{"compound": "hexagonal Y2Zn2Te", "space_group": "P-6m2", "method": "r²SCAN", "imaginary part of the interband dielectric function at 3 eV": 9.4, "imaginary part of the interband dielectric function at 5 eV": 7.2}
{"compound": "orthorhombic La2AgAl3", "space_group": "Fmmm", "method": "r²SCAN", "plasma frequency [eV]": 2.74, "root mean square (RMS) electron velocity on the Fermi surface [×10⁵ m/s]": 3.03, "ρ·λ [×10⁻¹⁶ Ω m²]": 21.8, "lowest free-carrier plasma energy [eV]": 2.49, "largest principal plasma frequency [eV]": 2.86, "ρλ along the most favorable axis [×10⁻¹⁶ Ω m²]": 18.3}
{"compound": "triclinic Zn3(HPO4)(SeO3)2·H2O", "space_group": "P-1", "method": "HSE06", "calculated energy band gap [eV]": 6.16}
{"compound": "tetragonal LaMnSiN", "space_group": "P4/nmm", "method": "r²SCAN", "calculated energy band gap [eV]": 0.00}
{"compound": "triclinic Zn3(PO4)2", "space_group": "P-1", "observed": "Zn3(PO4)2 (phase not stated): formation enthalpy = -2892 kJ/mol (298 K)", "method": "r²SCAN", "formation energy per atom [eV/atom]": -2.12}
{"compound": "Ba4AlSb4", "space_group": "P42/nmc", "method": "r2SCAN+rVV10", "partial DOS of Ba 5d states at EF per eV and Ba atom": 0.24, "partial DOS of Al 3p states at EF per eV and Al atom": 0.009, "partial DOS of Sb 5s states at EF per eV and Sb atom": 0.007, "partial DOS of Sb 5p states at EF per eV and Sb atom": 1.23}
{"compound": "tetragonal CoPd6Ag", "space_group": "P4/mmm", "method": "r²SCAN", "magnetization M [μB/atom]": 0.00}
{"compound": "triclinic Ag2PbAlF8", "space_group": "P-1", "method": "HSE06", "magnitude of the largest Ag magnetic moment within atomic spheres [Bohr magnetons]": 0.33, "magnitude of the largest F magnetic moment within atomic spheres [Bohr magnetons]": 0.11}